First-principles data

At the r2SCAN shifted to the HSE06 gap level, YNb3(PO4)6 in #146 shows a n_o(589 nm) of 1.81 and a refractive index for 589 nm light polarised parallel to the c-axis of 1.80.
According to r2SCAN+rVV10 shifted to the HSE06 gap, C22H40N2O4 in #2 has a n at 589 nm along the indicatrix axis 40° from the crystallographic c axis of 1.53, an index of refraction at 589 nm along a principal axis tilted 52° from b of 1.63 and an index of refraction at 589 nm along a principal axis tilted 39° from b of 1.67.